Simulation summary

According to transition-state theory on r²SCAN+rVV10 with PBEsol's prefactor, an isolated Cu adatom on Cu(111) with 0.25 ML of W substituted into the surface layer (remark: not checked against measurements; the added element's arrangement is assumed; the prefactor is assumed, and may be tenfold off) has a per-path rate constant for adatom exchange with a surface atom at 25 °C of 4100 s⁻¹, a per-path rate constant for adatom exchange with a surface atom at 100 °C of 230000 s⁻¹, a per-path rate constant for adatom exchange with a surface atom at 250 °C of 2.2e+07 s⁻¹ and a per-path rate constant for adatom exchange with a surface atom at 400 °C of 2.8e+08 s⁻¹.